{"compound": "perovskite CaTiO3 with 4 La for Ca and 4 Ga for Ti in 8 formula units", "system": "one quasi-random cell, stress-free", "method": "LDA", "remark": "not checked against measurements; the perovskite cell's tilts and polarity may come from its cation order", "energy measured from the phase-separated perovskites 0.5 CaTiO₃ + 0.5 LaGaO₃ [meV per formula unit]": 34.2}